Simulation summary

According to r²SCAN+rVV10, the ligand transfer F* + NbCl5 → Cl* + NbFCl4, which hands Cl to a top Ga atom (originally bonded to 3 F and 2 O) on fluorine-passivated β-Ga2O3(010) with 11.6 fluorine atoms per nm² (lateral cell area of 1.37 nm²) (remark: not checked against measurements; the surface is metastable, as it has a lower form) has an energy of the most strongly bound state found (relative to the separated reactants) of -2.68 eV.